Simulation summary

Within HSE06 hybrid DFT, monoclinic LaHgHfAs3 (space group P21/m, #11) is found to have a calculated band-gap energy of 0.00 eV.